Calculations on an ordered monolayer of the amine C8H19N (R-NH2 → RNH2*, R = octyl) on adsorbate-free Cu2O(111) (4.84 molecules per nm², 3 per cell) with BEEF-vdW on rev-vdW-DF2 geometries (remark: not checked against measurements; a non-stoichiometric surface may be more stable; not every molecule is bonded to the surface; includes a rearrangement of the surface) yield a grafting energy per molecule from the vapour onto the ungrafted surface (favourable when negative) of -1.48 eV.

Calculations on an ordered monolayer of the carboxylic acid C9H18O2 (R-COOH → RCOO* + ½ H2, R = octyl) on clean Ta(110) (5.21 molecules per nm², 2 per cell) with BEEF-vdW on rev-vdW-DF2 geometries (remark: not checked against measurements; a carboxylate has bent over, and binds through its carbon too) yield a grafting energy per molecule from the vapour onto the ungrafted surface (favourable when negative) of -2.73 eV.

Calculations on an ordered monolayer of the alkyne C20H38 (R-C≡CH → RCC* + ½ H2, R = octadecyl) on clean W(110) (4.04 molecules per nm², 2 per cell) with r2SCAN+rVV10 on rev-vdW-DF2 geometries (remark: not checked against measurements) yield a grafting energy per molecule from the vapour onto the ungrafted surface (favourable when negative) of -5.39 eV and a bare-substrate work function of 5.01 eV.

Calculations on an ordered monolayer of the carboxylic acid C5H10O2 (R-COOH → RCOO* + ½ H2, R = butyl) on bare Cu(100) (4.51 molecules per nm², 2 per cell) with r2SCAN+rVV10 on rev-vdW-DF2 geometries (remark: not checked against measurements) yield a grafting energy per molecule from the vapour onto the ungrafted surface (favourable when negative) of -1.46 eV and a bare-substrate work function of 4.65 eV.

Calculations on an ordered monolayer of the amine C6H7N (R-NH2 → RNH2*, R = phenyl) on adsorbate-free TiN(100) (4.48 molecules per nm², 2 per cell) with r2SCAN+rVV10 on rev-vdW-DF2 geometries (remark: not checked against measurements) yield a grafting energy per molecule from the vapour onto the ungrafted surface (favourable when negative) of -1.16 eV and a bare-substrate work function of 2.79 eV.

Calculations on an ordered monolayer of the carboxylic acid C5H10O2 (R-COOH → RCOO* + H*, R = butyl, H* on a surface anion) on clean monoclinic ZrO2(-111) (4.51 molecules per nm², 2 per cell) with BEEF-vdW on rev-vdW-DF2 geometries (remark: not checked against measurements) yield a grafting energy per molecule from the vapour onto the ungrafted surface (favourable when negative) of -1.68 eV.

Calculations on an ordered monolayer of the sulfonic acid C8H18O3S (R-SO3H → RSO3* + H*, R = octyl, H* on a surface anion) on clean (101) facet of anatase-phase TiO2 (2.58 molecules per nm², 1 per cell) with optB88-vdW on rev-vdW-DF2 geometries (remark: not checked against measurements) yield a grafting energy per molecule from the vapour onto the ungrafted surface (favourable when negative) of -2.84 eV.

With optB88-vdW on rev-vdW-DF2 geometries, we obtain for an ordered monolayer of the thiol C12H10S (R-SH → RS* + ½ H2, R = biphenyl-4-yl) on bare Mo(110) (4.09 molecules per nm², 2 per cell) (remark: not checked against measurements) a grafting energy per molecule from the vapour onto the ungrafted surface (favourable when negative) of -3.29 eV.

Calculations on an ordered monolayer of the aminosilane C8H21NSi (O-H* + R-SiMe2(NMe2) → O-SiMe2R* + HNMe2, R = butyl) on hydroxylated α-Al2O3(0001) slab with 15.3 bridging OH per nm² of surface (3.41 molecules per nm², 2 per cell) with rev-vdW-DF2 (remark: not checked against measurements) yield a grafting energy per molecule from the vapour onto the ungrafted surface (favourable when negative) of 0.25 eV and a ΔE_rxn per unit area (vs uncoated surface + gas, negative if exothermic) of 0.9 eV/nm².

With optB88-vdW on rev-vdW-DF2 geometries, we obtain for an ordered monolayer of the silanetriol C11H26O4Si (O-H* + R-Si(OH)3 → O-Si(OH)2R* + H2O, R = 11-hydroxyundecyl) on hydroxylated α-quartz SiO2(0001) (9.7 geminal silanols/nm²) (4.87 molecules per nm², 1 per cell) (remark: not checked against measurements; the silanes aren't cross-linked; includes a rearrangement of the surface) a grafting energy per molecule from the vapour onto the ungrafted surface (favourable when negative) of -1.83 eV.

Calculations on an ordered monolayer of the phosphonic acid C4H11O3P (R-PO(OH)2 → RPO3* + H2, R = butyl) on clean Ru(0001) (4.54 molecules per nm², 2 per cell) with rev-vdW-DF2 (remark: not checked against measurements) yield a grafting energy per molecule from the vapour onto the ungrafted surface (favourable when negative) of -2.20 eV, a ΔE_rxn per unit area (vs uncoated surface + gas, negative if exothermic) of -10.0 eV/nm² and a bare-substrate work function of 5.34 eV.

With optB88-vdW on rev-vdW-DF2 geometries, we obtain for an ordered monolayer of the thiol C12H23F3S (R-SH → RS* + ½ H2, R = 12,12,12-trifluorododecyl) on clean Co(0001) (3.17 molecules per nm², 1 per cell) (remark: not checked against measurements) a grafting energy per molecule from the vapour onto the ungrafted surface (favourable when negative) of -3.10 eV.

With optB88-vdW on rev-vdW-DF2 geometries, we obtain for an ordered monolayer of the carboxylic acid C13H26O2 (R-COOH → RCOO* + ½ H2, R = dodecyl) on clean Au(111) (4.58 molecules per nm², 1 per cell) (remark: not checked against measurements; without the herringbone reconstruction) a grafting energy per molecule from the vapour onto the ungrafted surface (favourable when negative) of -1.17 eV.

Calculations on an ordered monolayer of the alkene C13H27N (Si-H* + R-CH=CH2 → Si-CH2CH2R*, R = 11-aminoundecyl) on H-terminated Si(100)-(2×1) (one H per dimer atom) (3.38 molecules per nm², 2 per cell) with rev-vdW-DF2 (remark: not checked against measurements) yield a grafting energy per molecule from the vapour onto the ungrafted surface (favourable when negative) of -2.44 eV and a ΔE_rxn per unit area (vs uncoated surface + gas, negative if exothermic) of -8.3 eV/nm².

Calculations on an ordered monolayer of the thiol C6H6S (R-SH → RS* + H*, R = phenyl, H* on a surface anion) on clean monoclinic WO3(001) (1.84 molecules per nm², 1 per cell) with rev-vdW-DF2 (remark: not checked against measurements; protons moved, so the layer isn't quite the equation's product) yield a grafting energy per molecule from the vapour onto the ungrafted surface (favourable when negative) of -1.05 eV and a ΔE_rxn per unit area (vs uncoated surface + gas, negative if exothermic) of -1.9 eV/nm².

Calculations on an ordered monolayer of the phosphonic acid C8H19O3P (R-PO(OH)2 → RPO3H* + H*, R = octyl, H* on a surface anion) on clean monoclinic HfO2(-111) (2.29 molecules per nm², 1 per cell) with rev-vdW-DF2 (remark: not checked against measurements; protons moved, so the layer isn't quite the equation's product) yield a grafting energy per molecule from the vapour onto the ungrafted surface (favourable when negative) of -4.08 eV and a ΔE_rxn per unit area (vs uncoated surface + gas, negative if exothermic) of -9.4 eV/nm².